{"formula": "h-BN", "sg": "P63/mmc", "case": "B on N's site next to Be on B's site, at the measured lattice, charge 0, spin 1/2, about Cs symmetry, nucleus: Be with 3 N at 1.59 to 1.92 Å, part of the defect, 2.15 Å from the atom with the most spin", "xc": "r2SCAN on HSE06 geometries", "remark": "the sign means little, as η is near 1", "quadrupole interaction constant eQV_zz/h for ⁹Be [MHz]": -1.81}